DFT results

hydroxylated wurtzite ZnO(10-10), with 3.0 terminal OH, 3.0 bridging OH and 3.0 H2O per nm², N atom (in C6H18N3Zr; bonded to 2 C and Zr; one of 3 alike) of the adsorbed product of the step O-H* + Zr(NMe2)4 → O-Zr(NMe2)3* + HNMe2, coverage 0.75 per nm²; r²SCAN ΔSCF on r²SCAN+rVV10 geometries (remark: its lab check passed, but had no case like this; the product may have lower forms); BE(N 1s) relative to E_vac of the surface prior to adsorption (single-line experimental calibration): 402.08 eV
aqueous cleavage of the Si-O bond of Si(OH)3-OH by water (helped by H2PO4⁻), extra explicit waters: 3, etchant: 1 M, mechanism: associative; LC-ωPBE-D3(BJ)/SMD//B3LYP-D4 (remark: this method missed its lab check; in ωB97M-V/SMD it lies below a neighboring minimum, so is no barrier from that side); G_rel of the Si–O bond-forming, H-transfer transition state TS1 (25 °C, zero at separated reactants): 54.2 kJ mol⁻¹